Calculated properties

trigonal Br6CsLiRbRh [P3m1, #156] was studied in DFT (PBEsol), where its average volume per atom equals 30 Å3/atom.

Within MACE-MPA-0 (machine-learned potential), ZrIrZnIn [F-43m] is found to have an average volume per atom of 18 Å3/atom.

Within MACE-MPA-0 (machine-learned potential), Li2TaBiO6 [R3] is found to have an average volume per atom of 12 Å3/atom.

tetragonal AgInSiTe4 [I-4, #82] was studied in PET-OMat-S (machine-learned potential), where its average volume per atom equals 33 Å3/atom.

rhombohedral AuC4Cs3N4 [R3c, #161] was studied in r²SCAN+SOC, where its average volume per atom equals 25 Å3/atom.

Within DFT (PBEsol), monoclinic AuBaTe3Y [P2_1/m, #11] is found to have an average volume per atom of 32 Å3/atom.

Within DFT-LDA, KSnFI2 [P21/m] is found to have an average volume per atom of 29 Å3/atom.

tetragonal BiLa4Sb3Y4 [I4mm, #107] was studied in PET-MAD-S 1.6 (machine-learned potential), where its average volume per atom equals 31 Å3/atom.

Within r2SCAN meta-GGA, GeSi4C5 [I-4m2] is found to have an average volume per atom of 11 Å3/atom.

Within r2SCAN meta-GGA, rhombohedral BiHf2NaO6 [R3, #146] (uniaxially strained by +1% along [11-20]) is found to have an average volume per atom of 13 Å3/atom.

Within r2SCAN meta-GGA, tetragonal CdSb2 [I4_122, #98] (under biaxial strain of -1.5% in the (110) plane) is found to have an average volume per atom of 31 Å3/atom.

Within r2SCAN meta-GGA, rhombohedral CNTaTi [R3m, #160] is found to have an average volume per atom of 10 Å3/atom.